Crystal	Symmetry	Case	Method	Result
CrAu2Pd	No. 123	-	DFT-r2SCAN	density of states within about 0.4 eV of the Fermi level 0.596 states/eV per atom; spin polarisation near the Fermi level 73.63 %; largest spin moment on one atom 3.892 μB
Hf4AgCu	No. 123	-	DFT (LDA)	density of states within about 0.4 eV of the Fermi level 0.612 states/eV per atom
Mg2HgO3	No. 129	-	DFT-r2SCAN	density of states within about 0.4 eV of the Fermi level 0.066 states/eV per atom
Ti3AlN	No. 127	on the lattice of Ti3GaN	TM	density of states within about 0.4 eV of the Fermi level 0.778 states/eV per atom
Pb2SiGe2C	No. 156	-	DFT (LDA)	density of states within about 0.4 eV of the Fermi level 0.170 states/eV per atom; shear modulus (Hill average) 37.89 GPa; Young's modulus (Hill average) 96.16 GPa; elastic constant C11 124.1 GPa; elastic constant C12 46.36 GPa; elastic constant C13 35.67 GPa
Hf3ZrTa4N4	No. 107	-	r²SCAN+SOC	density of states within about 0.4 eV of the Fermi level 0.426 states/eV per atom; energy of mixing from ZrTaN and HfTaN in the P4/nmm structure 1.053 meV/atom
TiSn3Te4S4	P2/m	-	DFT (LDA)	density of states within about 0.4 eV of the Fermi level 0.445 states/eV per atom
Ti3Pd	Pm-3n	-	DFT-PBEsol	density of states within about 0.4 eV of the Fermi level 1.304 states/eV per atom; highest zone-centre vibration of the computed cell 293.2 cm⁻¹
NiCu	No. 59	-	AM05	density of states within about 0.4 eV of the Fermi level 1.268 states/eV per atom; spin polarisation near the Fermi level -24.83 %; largest spin moment on one atom 0.259 μB
YAlGe	No. 11	-	r²SCAN+SOC	density of states within about 0.4 eV of the Fermi level 0.278 states/eV per atom
Ti3Ta3C2N4	No. 156	-	DFT-PBEsol	density of states within about 0.4 eV of the Fermi level 0.372 states/eV per atom; shear modulus (Hill average) 181.9 GPa; Young's modulus (Hill average) 456.8 GPa; elastic constant C11 540.2 GPa; elastic constant C12 180.8 GPa; elastic constant C13 215.2 GPa
La4Pt3O8	No. 139	on the lattice of La4Ni3O8	MGGAC	density of states within about 0.4 eV of the Fermi level 0.224 states/eV per atom